Simulation summary

crystal; system; method; remark; mean length of the Ge atom's bonds to the host (in an adatom's place) [Å]; mean length of the Ge atom's bonds to the host (in the second atomic layer) [Å]; mean length of the Ge atom's bonds to the host (in the fourth atomic layer) [Å]; mean length of the Ge atom's bonds to the host (in the sixth atomic layer) [Å]
clean GaN(0001̄)-(2×2) with Ga adatoms; neutral Ge atom on Ga's site, lateral cell area of 1.05 nm²; r2SCAN+rVV10; "the polar slab has an unscreened field; the reference has a trapped carrier, so it depends on that one's depth"; 2.35; 1.86; 1.89; 1.88